Ba16Ti7SiSe32 (space group Cm) by HSEsol -> computed band gap with SOC 2.70 eV, ρ_calc 4.99 g cm⁻³, E_compound − E_competing phases -1 meV atom⁻¹
W2Mo (space group Fmmm) by r²SCAN -> computed VBM–CBM gap 0.00 eV
orthorhombic zinc tin nitride (space group Pna21), substitutional C on the N site by the study of a defect (r2SCAN, against HSE06's band edges) -> defect formation energy at mid-gap under the most favorable growth conditions 3.15 eV, defect formation energy E_f (most stable site, EF at mid-gap, growth conditions favoring the defect) 2.96 eV
BiCu4Al3(SO4)8(100) slab (space group C2/m) by r²SCAN -> E_surf 0.25 J/m²
Ag16BiGa7Al8Se32 (space group I-4), wavelength: 800, thickness: 1000, diameter: 30, bias: 2, gap: own, bands: semilocal by a photodiode's simulation (drift-diffusion, with HSEsol's gap and AMSET on r2SCAN's bands) -> quantum efficiency η at λ = 800 nm 0.00 %, η × f_3dB 0.00 GHz
Y2InSe(10-12) slab (space group P63/mmc) by r2SCAN+rVV10 -> E_surf 1.04 J/m²
CuMgP2O7 (space group P-1) by r2SCAN+U+rVV10 -> ρ_calc 3.65 g cm⁻³, E_compound − E_competing phases 20 meV atom⁻¹
Heusler Ni2ZrIn(110) slab (space group Fm-3m) by RPBE -> DFT-RPBE adsorption energy E_ads of N -1.40 eV
TbMgGa (space group P-62m) by r2SCAN+rVV10 -> ρ_calc 6.28 g cm⁻³, E_compound − E_competing phases -55 meV atom⁻¹, DOS at EF 0.11 per eV per atom
Hf3ZrO(001) slab (space group Cm) by r²SCAN -> E_surf 1.83 J/m²
CdAlSbTe (space group R3m), (11-20) surface by the study of adsorption in HSE06+D4 (starting from r2SCAN+rVV10's structures) -> ΔE_ads of O (HSE06-D4) -0.06 eV, ΔE_ads of S (HSE06-D4) -0.53 eV, E_ads(O) − E_ads(S) (HSE06+D4) 0.474 eV
Ti2Co3Sn (space group P-3m1), (10-13) surface by r²SCAN -> E_surf 2.18 J/m²